First-principles data

formula & case & method & Br-Si-I angle [degrees] & Cl-Si-F angle [degrees] & Cl-Si-I angle [degrees] & F-Si-I angle [degrees] \\
\hline
gaseous SiFClBrI⁺ & doublet, cation of: bromochlorofluoroiodosilane & ωB97X-D3(BJ) & 86 & 114 & 114 & 109 \\